DFT results

- hexagonal Li3Bi (space group P6_3/mmc), neutral Bi vacancy defect, 24-atom host supercell: PBEsol mean outward relaxation of the nearest neighbours around the defect 0.054 Å, maximum host-atom displacement 0.463 Å
- rock-salt BaS (110), 15.7 Å thick film: HSE06 ionisation energy 4.4 eV; vs lab value: BaS (cubic, Fm-3m): ionisation energy = 4.9 eV (298 K, photoelectric threshold)
- rhombohedral Ga2NAs (space group R3m): PBEsol formation energy from the elements 0.1 eV/atom
- SnSSe (space group Pm), sheet, 2 layers: PBE+D3(BJ) ionisation energy 6.0 eV